- intermetallic LaAgIn2 (No. 63): DFT-r2SCAN optical dielectric constant (real part, 633 nm) -4.4, imaginary relative permittivity (2nk) at 633 nm 26
- ordered CuSe1.5S0.5 (No. 6): DFT-r2SCAN optical dielectric constant (real part, 633 nm) 2.9, imaginary relative permittivity (2nk) at 633 nm 4.0
- Sr4Pt2Ga3 (C2/m): DFT-r2SCAN optical dielectric constant (real part, 633 nm) -8.0, imaginary relative permittivity (2nk) at 633 nm 13
- K2Sc2Sb2S (No. 139): r2SCAN+rVV10 optical dielectric constant (real part, 633 nm) 8.8, imaginary relative permittivity (2nk) at 633 nm 6.3
- Nb6PtC4 (Cmcm): DFT-r2SCAN optical dielectric constant (real part, 633 nm) 0.93, imaginary relative permittivity (2nk) at 633 nm 20
- intermetallic TiTaZn (No. 67): DFT-r2SCAN optical dielectric constant (real part, 633 nm) -0.81, imaginary relative permittivity (2nk) at 633 nm 18
- BaCu5AgP2 (barium copper silver phosphide) (No. 123): DFT-r2SCAN optical dielectric constant (real part, 633 nm) 3.2, imaginary relative permittivity (2nk) at 633 nm 15
- trititanium aluminide (No. 223): DFT-r2SCAN optical dielectric constant (real part, 633 nm) -8.5, imaginary relative permittivity (2nk) at 633 nm 22
- Cs4AuSe (cesium gold selenide) (No. 141): DFT-r2SCAN optical dielectric constant (real part, 633 nm) 2.7, imaginary relative permittivity (2nk) at 633 nm 0.23
- intermetallic CaMg9Pd3 (No. 12): DFT-r2SCAN optical dielectric constant (real part, 633 nm) -16, imaginary relative permittivity (2nk) at 633 nm 8.3
- intermetallic La5AgAl4 (No. 123): DFT-r2SCAN optical dielectric constant (real part, 633 nm) -6.7, imaginary relative permittivity (2nk) at 633 nm 23
- intermetallic Y2PtCu3Al4 (No. 115): DFT-r2SCAN optical dielectric constant (real part, 633 nm) -9.7, imaginary relative permittivity (2nk) at 633 nm 9.9
- intermetallic Sc2NiCu (No. 123): DFT-r2SCAN optical dielectric constant (real part, 633 nm) -0.33, imaginary relative permittivity (2nk) at 633 nm 7.6
- intermetallic Fe5Co2 (No. 166): DFT-r2SCAN optical dielectric constant (real part, 633 nm) -1.6, imaginary relative permittivity (2nk) at 633 nm 18
- Ca3Ni4P4 (calcium nickel phosphide) (No. 71): DFT-r2SCAN optical dielectric constant (real part, 633 nm) 0.93, imaginary relative permittivity (2nk) at 633 nm 11
- intermetallic ZnGa2 (No. 139): DFT-r2SCAN optical dielectric constant (real part, 633 nm) -57, imaginary relative permittivity (2nk) at 633 nm 19
- Tl2RhF8 (thallium rhodium fluoride) (No. 12): DFT-r2SCAN optical dielectric constant (real part, 633 nm) 2.8, imaginary relative permittivity (2nk) at 633 nm 3.1
- Ba3Ag4Bi4 (Immm): r2SCAN+rVV10 optical dielectric constant (real part, 633 nm) 16, imaginary relative permittivity (2nk) at 633 nm 19
- intermetallic Ca2Mg15In2 (No. 166): DFT-r2SCAN optical dielectric constant (real part, 633 nm) -28, imaginary relative permittivity (2nk) at 633 nm 20
- Zr2NiSi (zirconium nickel silicide) (No. 38): DFT-r2SCAN optical dielectric constant (real part, 633 nm) -3.5, imaginary relative permittivity (2nk) at 633 nm 22
- Y6AsP2Te3 (C2/m): r2SCAN+rVV10 optical dielectric constant (real part, 633 nm) 5.4, imaginary relative permittivity (2nk) at 633 nm 5.3
- trinickel boride (No. 63): DFT-r2SCAN optical dielectric constant (real part, 633 nm) -8.5, imaginary relative permittivity (2nk) at 633 nm 14
- Pd3Cu2B (palladium copper boride) (No. 65): DFT-r2SCAN optical dielectric constant (real part, 633 nm) -8.7, imaginary relative permittivity (2nk) at 633 nm 18
- ZrCo3Si2 (zirconium cobalt silicide) (No. 191): DFT-r2SCAN optical dielectric constant (real part, 633 nm) 2.4, imaginary relative permittivity (2nk) at 633 nm 20